Calculated properties

Formula; Space group; Case; Functional; Remark; Result
ZrTi2C; P63/mmc, no. 194; (11-20) facet, film thickness 7.6 Å; PW91; -; workfunction 2.8 eV
Cd2AsBr; P3m1, no. 156; (11-20) facet, film thickness 4.4 Å; hybrid DFT (HSE06); -; conduction band minimum below the vacuum level 3.3 eV
ordered Cd0.5Zn0.5O; P3m1, no. 156; (11-20) facet, film thickness 6.8 Å; DFT-PBEsol; -; conduction band minimum below the vacuum level 5.0 eV
TaSiC2; P63mc, no. 186; Bi incorporated on the Si sublattice (BiSi), 1-in-8 replacement; DFT-PBEsol; -; N(E) within ~0.4 eV of EF 0.336 states/eV per atom
GeSi3; P3m1; -; hybrid DFT (HSE06); -; "theoretical largest gap near EF 0.917 eV; theoretical energy gap between occupied and unoccupied states 0.917 eV"
Fe5Ni; Cmmm; -; DFT-PBE; -; "DOS spin polarization near EF -42.67 %; largest atomic spin magnetic moment 2.707 μB"
Mn3FeTe4; P-3m1, no. 164; (10-10) facet, film thickness 3.5 Å; optB88-vdW; doubtful: it includes the strain energy of another functional's geometry; surface formation energy 0.6 J/m2
NiAl2; P-3m1, no. 164; (11-20) facet, film thickness 11.1 Å; DFT (LDA); -; surface formation energy 1.7 J/m2